- ZnVO3 (space group P-1): r2SCAN+U highest phonon frequency 808 cm-1, highest longitudinal phonon frequency at gamma 808 cm-1, mean phonon frequency 371 cm-1, Debye temperature of the mean phonon frequency 712 K, widest phonon gap 0 cm-1, zero point energy 69.0 meV/atom
- tetragonal PdCaF$_{4}$ (space group #140), electrons as charge carriers: PBEsol on HSE06 bands (remark: The power factor isn't converged with the carriers' mesh of wavevectors; At their thermal speed the carriers would travel less than 0.5 nm between collisions, so transport in bands, which the calculation assumes, doesn't hold) drift mobility at 300 K 3.8 cm²/(V s), weighted mobility at 300 K 27 cm²/(V s), diffusion coefficient at 300 K 0.098 cm²/s, momentum relaxation time at 300 K 4.3 fs, acoustic branches share of resistance to nearest 5 percent 0.00, conductivity mass at 300 K 2.0 m_e